First-principles data

Formula	Case	Functional	Remark	Result
amorphous In-Zn oxide (In:Zn = 5:1)	O atom (bonded to 4 In at 2.09 to 2.22 Å), defect-free, quenched sample 3	HSE06 on r2SCAN geometries	such values missed their lab check; a learned potential made the glass	nuclear quadrupole coupling constant C_Q of ¹⁷O -2.92 MHz
amorphous phase of In-Ga-Zn-O with 1:3:6 cation stoichiometry	O atom (bonded to 1 In, 1 Ga and 1 Zn at 1.83 to 2.10 Å), pristine structure from quench run 7	r2SCAN meta-GGA	such values missed their lab check; a learned potential made the glass; the sign means little, as η is near 1	nuclear quadrupole coupling constant C_Q of ¹⁷O 4.13 MHz; electric field gradient asymmetry parameter 0.95
amorphous In-Ga-Zn oxide (In:Ga:Zn = 2:3:1)	O atom (bonded to 2 In and 1 Zn; 2.97 Å from the defect) at an O vacancy (charge 0; the missing O was bonded to 2 Ga and 1 Zn; nearest metals Ga at 0.9 Å, Ga at 2.0 Å, Zn at 2.2 Å, Zn at 2.9 Å and Ga at 3.2 Å)	HSE06 on r2SCAN geometries	such values missed their lab check; a learned potential made the glass; includes a lasting rearrangement of the glass	nuclear quadrupole coupling constant C_Q of ¹⁷O 6.15 MHz
amorphous phase of In-Ga-Zn-O with 1:2:1 cation stoichiometry	O atom (bonded to 1 In, 1 Ga and 1 Zn; to 1 In, 1 Ga and 2 Zn without the defect; 3.92 Å from the defect) at interstitial H (charge -1; as a hydroxyl; nearest metals Zn at 2.3 Å, Zn at 2.4 Å, Ga at 2.6 Å, Zn at 2.8 Å and Ga at 3.1 Å)	HSE06 on r2SCAN geometries	such values missed their lab check; a learned potential made the glass; metals trap two of the electrons, and in HSE06 such forms are almost never as stable as charge +1	nuclear quadrupole coupling constant C_Q of ¹⁷O 4.56 MHz
amorphous phase of In-Ga-Zn-O with 1:4:1 cation stoichiometry	O atom (bonded to 1 In and 3 Ga; 3.32 Å from the defect) at interstitial H (charge +1; as a hydroxyl; nearest metals Zn at 2.5 Å, Ga at 2.5 Å, Ga at 2.6 Å, Zn at 2.6 Å and Ga at 2.7 Å)	HSE06 on r2SCAN geometries	such values missed their lab check; a learned potential made the glass	nuclear quadrupole coupling constant C_Q of ¹⁷O 4.16 MHz
amorphous oxide of In and Zn in the atomic ratio 1:5	O atom (bonded to 1 In and 3 Zn; 3.59 Å from the defect) at two interstitial H from a split H2 (charge 0; as one H on metal and a hydroxyl; the metals nearest to either H are Zn at 1.7 Å, Zn at 1.7 Å, Zn at 2.3 Å, Zn at 2.4 Å and Zn at 2.6 Å)	HSE06 on r2SCAN geometries	such values missed their lab check; a learned potential made the glass	nuclear quadrupole coupling constant C_Q of ¹⁷O 2.13 MHz
amorphous oxide of In and Zn in the atomic ratio 2:1	O atom (neighbours In at 2.10 Å (which has 3 O), In at 2.10 Å (5 O), In at 2.24 Å (6 O); 2.3 Å from the defect) at an O vacancy (charge 0; the missing O was bonded to 4 In; nearest metals In at 1.4 Å, In at 2.0 Å, In at 2.4 Å, In at 2.8 Å and Zn at 3.7 Å)	LAK on r2SCAN geometries	such values missed their lab check; a learned potential made the glass	nuclear quadrupole coupling constant C_Q of ¹⁷O 4.82 MHz; electric field gradient asymmetry parameter 0.34
amorphous phase of In-Ga-Zn-O with 2:2:1 cation stoichiometry	O atom (bonded to 2 In and 1 Zn; to 2 In and 2 Zn without the defect; 1.80 Å from the defect) at interstitial H (charge +1; as a hydroxyl; nearest metals In at 2.7 Å, Zn at 2.9 Å, In at 3.0 Å, Zn at 3.0 Å and In at 3.0 Å)	r2SCAN meta-GGA	such values missed their lab check; a learned potential made the glass; includes a lasting rearrangement of the glass	nuclear quadrupole coupling constant C_Q of ¹⁷O 3.69 MHz; electric field gradient asymmetry parameter 0.48